Simulation summary

r2SCAN with the gap of G₀W₀@r2SCAN, with independent particles predicts that BiScO3 (space group C2/c) (gap: G0W0, wavelength: 365, pitch: 164, height: 292) has a refractive index n of the film at 365 nm of 2.43 and an imaginary part of the film's refractive index at 365 nm of 0.00.